Simulation summary

AlN, substitutional Mo on the Al site ($\mathrm{Mo_{Al}}$), charge -1, spin 2, about C1 symmetry, nucleus: Al with 4 N at 1.82 to 1.90 Å, 3.19 Å from the atom with the most spin / DD-PBE0 on HSE06 geometries (remark: the isotropic part lacks core polarization) / a$_{iso}$(²⁷Al): 7.08 MHz / ²⁷Al dipolar hyperfine coupling b (A$_{∥}$ = a$_{iso}$ + 2b): -0.49 MHz